crystal  symmetry  functional  density [g/cm^3]  E$_{compound}$ − E$_{competing}$ phases [meV atom⁻¹]
BiGeTe$_{3}$  R-3  rev-vdW-DF2  6.55  10